## Ti2Mo13 (space group P-1)
r2SCAN results
resistivity–mean free path product along the worst axis: 11.2 ×10⁻¹⁶ Ω m²

## C10H14N2O2S (space group P-1, no. 2)
HSE06 results
calculated E_g: 4.77 eV

## calcium metavanadate (space group P-31m, no. 162)
r2SCAN results
V NQCC (absolute value): 0.907 MHz
V NQR frequency ν_NQR (highest line): 0.194 MHz
electric field gradient V_zz at O: 0.81 ×10²¹ V/m²
asymmetry parameter η of the O EFG tensor: 0.24
O NQCC (absolute value): 0.500 MHz
O NQR frequency ν_NQR (highest line): 0.148 MHz

## GdLuHg2 (space group P4/mmm)
r2SCAN results
average Bader charge of Gd: 1.36 e
average Bader charge of Lu: 1.61 e
average Bader charge of Hg: -1.48 e